First-principles data

Formula, Symmetry, Functional, Remark, Highest-frequency Γ mode without LO–TO splitting [cm^-1]
Ir2Ni3, R-3m, PET-OMat-S (machine-learned potential), without LO-TO splitting, 263
BaGaPd2, Pmmn, SevenNet-l3i5 (machine-learned potential), without LO-TO splitting, 218
TaPtZn2, P4mm, DFT (PBEsol), without LO-TO splitting, 209
AlBa2PSi, P2_1/m, MACE-MPA-0 (machine-learned potential), without LO-TO splitting, 420
Co4NiPd2Pt3, P4/mmm, r2SCAN meta-GGA, without LO-TO splitting, 250
Au6Cu7, R-3m, DFT (PBEsol), without LO-TO splitting, 294
AgCuSr, P-6m2, DFT (PBEsol), without LO-TO splitting, 170
HfTiTe4, P2/m, optB88-vdW, without LO-TO splitting, 226
AsGa2InN2, Imm2, DFT (PBEsol), without LO-TO splitting, 527
As2HgK2Na2, R-3m, PET-MAD-S 1.6 (machine-learned potential), without LO-TO splitting, 239
AgIn5, Cmmm, MACE-MPA-0 (machine-learned potential), without LO-TO splitting, 109
Al2Ga3P4Sb, Cm, PET-MAD-S 1.6 (machine-learned potential), without LO-TO splitting, 428